With transition-state theory on rev-vdW-DF2//r2SCAN+rVV10, we obtain for the reaction O-H* + Hf(NO3)4 → O-Hf(NO3)3* + HNO3 at a full inhibitor layer of acetylacetone (enol) (bound by Hacac + OH* → C5H7O2* + H2O; 3.3 per nm²) on amorphous HfO2 with 6.7 OH/nm² (at a gas pressure of 10 Pa, in a 1.19 nm² simulation cell) (remark: not checked against measurements; one patch of a glass that a learned potential made; the inhibitors move aside, over an unknown barrier; with estimated vibrations) an activation energy from the local Arrhenius slope for gaseous product desorption at 250 °C of 0.62 eV and a decadic logarithm of the rate constant for release of the gaseous product from the surface in s⁻¹ at 250 °C of 11.5.